Calculated properties

Task: estimate the HSE06+SOC result for cubic cesium tin tribromide.
Answer: Seebeck coefficient at zero doping and T = 300 K 216 uV/K, Seebeck coefficient at zero doping and T = 600 K 161 uV/K and Seebeck coefficient at zero doping and T = 900 K 124 uV/K